Calculations on neutral antisite vanadium on the Si sublattice (next to 2 Hf, 2 Si and 4 Ti) in triclinic VTi2HfSi8 [No. 1] (simulation box of 36 atoms) with MS-PBEl yield a DOS near EF (about ±0.4 eV) of 0.379 states/eV per atom.
Calculations on Hf incorporated on the Ca sublattice (Hf(Ca)) in monoclinic In3AgAu2YCa2 [No. 8] (1 out of 6) with DFT-PBEsol yield a DOS near EF (about ±0.4 eV) of 0.456 states/eV per atom.
With DFT (r2SCAN), we obtain for Zn substituting for Al (4-fold site) in PdAl4Si [R-3m] (1 in 16) (remark: doubtful) a DOS near EF (about ±0.4 eV) of 0.315 states/eV per atom.
With SOGGA, we obtain for orthorhombic InPd2RuMg3Ge2 [No. 38] a DOS near EF (about ±0.4 eV) of 0.403 states/eV per atom and an alloy formation enthalpy from the P-62m parent compounds Mg3RuPd2Ge3 and Mg3RuPd2In3 of -4.520 meV atom⁻¹.
Calculations on Fe substituting for Pd in BaPdAgSn2 [Cmme] (1 in 6) with DFT (LDA) yield a DOS near EF (about ±0.4 eV) of 0.550 states/eV per atom, a spin polarisation near the Fermi level of -9.74 %, a net magnetic moment of the simulation cell (spin only) of 2.035 μ_B and a largest local magnetic moment (spin contribution) of 2.050 μ_B.
Calculations on a neutral vacancy on the Nb sublattice (V(Nb)) (site 2 of 3) in trigonal Nb10Ge7 [No. 162] (simulation box of 34 atoms) with HSE12 yield a DOS near EF (about ±0.4 eV) of 0.384 states/eV per atom.
With r²SCAN+SOC, we obtain for neutral antisite W on the Ta sublattice (W(Ta)) in orthorhombic MoW2Ta [No. 71] (simulation box of 36 atoms) a DOS near EF (about ±0.4 eV) of 0.392 states/eV per atom.
Calculations on a neutral Fe vacancy (site 2 of 2) in Fe6GaGe [P-6m2] (24-atom cell) with hybrid DFT (HSE06) yield a DOS near EF (about ±0.4 eV) of 0.348 states/eV per atom, a spin polarisation near the Fermi level of -32.87 %, a net magnetic moment of the simulation cell (spin only) of 46.25 μ_B and a largest local magnetic moment (spin contribution) of 2.942 μ_B.
Calculations on Ga incorporated on the Al sublattice (Ga(Al)) (site 3 of 3) in monoclinic Al12Sr [No. 12] (1 out of 24) with r²SCAN+SOC yield a DOS near EF (about ±0.4 eV) of 0.388 states/eV per atom.
Calculations on a neutral N interstitial in Ta2V3Mo [R-3m] (24-atom cell) with DFT (r2SCAN) yield a DOS near EF (about ±0.4 eV) of 0.541 states/eV per atom.
With DFT-PBEsol, we obtain for a neutral vacancy on the Zn sublattice (V(Zn)) in rhombohedral Zn3RhCa2 [No. 166] (simulation box of 24 atoms) a DOS near EF (about ±0.4 eV) of 0.564 states/eV per atom.
With r²SCAN+rVV10, we obtain for rhombohedral Al4PtCo2Ru [No. 166] a DOS near EF (about ±0.4 eV) of 0.412 states/eV per atom.
Calculations on orthorhombic Ni2Cu2AuZr [No. 44] with LAK (remark: doubtful: the average over energy may be far from the value at the Fermi level itself, and can even change the other way) yield a DOS near EF (about ±0.4 eV) of 0.530 states/eV per atom.
With DFT-PBEsol, we obtain for neutral H in an interstitial position (H(i)) in trigonal Sn2RhLa6 [No. 157] (simulation box of 27 atoms) a DOS near EF (about ±0.4 eV) of 1.135 states/eV per atom.
Calculations on hexagonal Ni3Co3Fe [No. 176] with hybrid DFT (HSE06) yield a DOS near EF (about ±0.4 eV) of 0.443 states/eV per atom, a spin polarisation near the Fermi level of -50.20 % and a largest local magnetic moment (spin contribution) of 3.263 μ_B.
With PBEsol+SOC, we obtain for the orthorhombic PuSb2(110) surface [No. 64] (4.3 Å slab) a DOS near EF (about ±0.4 eV) of 1.744 states/eV per atom, a largest local magnetic moment (spin contribution) of 4.626 μ_B and a largest orbital moment magnitude on any atom of 2.778 μ_B.